We ran r²SCAN on MgWNi6 (space group P4/mmm) and found that its permittivity at 633 nm (ε1) is -6.7 and its permittivity at 633 nm (ε2) is 39.